Calculated properties

Calculations on Cs3NbPo4 (space group I-43m) with r²SCAN+rVV10 yield a field gradient Vzz (Cs) of -9.30 ×10²¹ V/m², a field gradient's asymmetry (Cs) of 0.00, a quadrupole coupling size (Cs) of 0.771 MHz, a highest NQR line (Cs) of 0.165 MHz, a field gradient Vzz (Nb) of 0.00 ×10²¹ V/m² and a field gradient Vzz (Po) of 9.35 ×10²¹ V/m². Calculations on the Mg-Pd-Sn compound MgPd₄Sn₃ (space group I4/mmm, No. 139) with DFT (r2SCAN) yield a computed band gap of 0.0 eV. With DFT (r2SCAN), we obtain for strontium copper silicide (Sr₃Cu₂Si₂) (space group C2/m, No. 12) a unscreened plasma energy of free electrons of 2.68 eV, a least unscreened plasma energy over polarisations of 1.67 eV, a lowest plasmon of 11.77 eV, a sunlight absorbed by an opaque piece of 52 %, a daylight through a 10 nm film of 30 % and a width of hyperbolic range of 0.00 eV. Calculations on the Ca-Pt-Ag compound Ca₃Pt₂Ag (space group Cmmm, No. 65) with DFT (r2SCAN) yield a reflectance (450 nm) of 52 %, a reflectance (550 nm) of 66 %, a reflectance (633 nm) of 72 % and a reflectance (650 nm) of 73 %. Calculations on Pd₄SbAs (space group Cmc2₁, No. 36) with DFT (r2SCAN) yield an electrons per atom (filled shells, As 4s) of 1.6, a band centre from the Fermi level (filled shells, As 4s) of -11.91 eV, an electrons per atom (filled shells, As 4p) of 3.4 and a band centre from the Fermi level (filled shells, As 4p) of -4.67 eV. Calculations on NbV4In (space group F-43m) with DFT (r2SCAN) yield a states at the Fermi level of 1.15 per eV per atom. Calculations on cesium strontium chromium chloride (CsSrCrCl₆) (space group P312, No. 149) with r²SCAN+U+rVV10 yield a mean Bader charge (Cs) of 0.90 e, a mean Bader charge (Sr) of 1.63 e, a mean Bader charge (Cr) of 1.68 e and a mean Bader charge (Cl) of -0.70 e. With DFT (r2SCAN), we obtain for the Co-Pd-Cu compound CoPd₂Cu (space group R3m, No. 160) a site moments (Co) of 2.21 μB. With hybrid DFT (HSE06), we obtain for potassium sodium lead fluoride (K₂NaPbF₈) (space group P2/m, No. 10) a computed band gap of 4.1 eV. Calculations on the La-Y compound LaY (space group R3̄m, No. 166) with DFT (r2SCAN) yield an elastic constant (C11) of 66.6 GPa, an elastic constant (C12) of 19.1 GPa, an elastic constant (C13) of 11.8 GPa, an elastic constant (C33) of 65.0 GPa, an elastic constant (C44) of 21.3 GPa and an elastic constant (C14) of -11.4 GPa. With r²SCAN+rVV10, we obtain for K3Na3SnBr8 (space group R-3m) a nearest neighbours (Na–Br) of 2.98 Å, a nearest neighbours (Sn–Br) of 2.99 Å and a nearest neighbours (K–Br) of 3.23 Å. With r²SCAN+rVV10, we obtain for CsK2Na3I6 (space group C2/m) a mean Bader basin volume (Cs) of 38.8 Å³, a mean Bader basin volume (K) of 23.3 Å³, a mean Bader basin volume (Na) of 10.7 Å³ and a mean Bader basin volume (I) of 59.7 Å³.